First-principles data

crystal, space group, system, functional, result
CaAu2In, P63/mmc, "Sn substituting for In, 1 in 8", PET-OMat-S (machine-learned potential), energy of substitution 0.08 eV
monoclinic ZnAgCuGeSe4, "C2, no. 5", -, r²SCAN, Ag2ZnGeSe4–Cu2ZnGeSe4 mixing energy (I-42m endmembers as reference) 7.713 meV per atom
scheelite-type VScO4, -, "(001) surface, thickness t = 13.2 Å", r2SCAN+D3(BJ), ionization potential (IP) 8.11 eV
tetragonal Hf-Co-Al compound HfCoAl5, "P4/mmm, no. 123", "V_Hf (q = 0), 28-atom supercell, referenced to the pure elements", mBEEF, E_f 1.57 eV